{"compound": "trigonal LaO6RuSb", "space_group": "P312", "method": "r²SCAN", "theoretical minimum direct energy gap [eV]": 0.51}
{"compound": "orthorhombic CaCuLuSe3", "space_group": "Cmcm", "method": "HSE", "theoretical minimum direct energy gap [eV]": 2.20, "density [g/cm3]": 6.26, "signed distance to the hull of all other phases (positive above) [meV atom⁻¹]": -3}
{"compound": "monoclinic La2Se3SnTh", "space_group": "Cc", "method": "HSE", "theoretical minimum direct energy gap [eV]": 0.51}
{"compound": "orthorhombic LaPS4Th2", "space_group": "Pmc21", "method": "HSE", "theoretical minimum direct energy gap [eV]": 0.94}